DFT results

Compound	Symmetry	System	Method	Remark	Result
HfTeS₂	-	Te-site Cl in a sheet, 12.5% Cl substitution	r2SCAN meta-GGA	-	mean density of states in a window of roughly ±0.4 eV centred on EF 0.117 states/eV per atom
Ti₂NO (11-20) surface	R-3m, rhombohedral	4.5 Å thick layer	SevenNet-l3i5 (machine-learned potential)	-	surface energy γ 1.93 J m⁻²
GaAl2P2As	P3m1	neutral Cu interstitial, 24-atom cell	DFT (PBEsol)	doubtful	total spin moment per cell 0.137 Bohr magnetons; maximum spin magnetic moment on a single atom 0.012 Bohr magnetons
Cd5SSe2Te2	R3m	-	DFT (PBE)	-	lattice parameter a 4.466 angstrom; length of lattice vector c 54.75 angstrom
barium strontium manganese oxide BaSrMn₂O₆	P-6m2, hexagonal	-	DFT (PBEsol)	not the ground state	mean atomic volume 12.9 A^3/atom
R8 silicon (10-11) surface	R-3, rhombohedral	5.8 Å film with H-terminated surfaces	DFT (PBEsol)	-	ionisation energy 4.69 eV
tantalum carbide Ta₄C₃	R3m, rhombohedral	C-site P (site 1 of 3), 1/12 substitution	DFT (PBE)	-	substitution energy E_sub 2.01 eV
HZO (HfZrO₄)	P2₁, monoclinic	-	SevenNet-l3i5 (machine-learned potential)	-	formation energy per atom -3.42 eV per atom
NaCl-type scandium monocarbide (001) surface	-	9.3 Å thick layer	rVV10	-	mean density of states in a window of roughly ±0.2 eV centred on EF 0.846 states/eV per atom
Ir-Co-Al compound IrCoAl₂	P4/mmm, tetragonal	-	MACE-MPA-0 (machine-learned potential)	-	mean atomic volume 12.7 A^3/atom
lithium nitride hydride (Li₄NH)	I4₁/a, tetragonal	(110) slab, 8.5 Å thick layer	PBE+D2	-	electron affinity (EA) 1.56 eV
SrHfCO	R3m	-	DFT (PBE)	-	lattice parameter a 3.429 angstrom; length of lattice vector c 17.88 angstrom